r2SCAN+rVV10 gives C26H34N2O4 [P1, triclinic] a distance between the nearest carbon and hydrogen atoms of 1.08 Å, a distance between the nearest carbon and oxygen atoms of 1.23 Å, a distance between the nearest carbon and nitrogen atoms of 1.35 Å, a nearest-neighbour C–C distance of 1.39 Å and a distance between the nearest oxygen and nitrogen atoms of 1.39 Å.

r2SCAN+U gives SnMnSbO6 [C2/c, monoclinic] a distance between the nearest antimony and oxygen atoms of 1.96 Å, a distance between the nearest manganese and oxygen atoms of 1.98 Å and a distance between the nearest tin and oxygen atoms of 2.01 Å.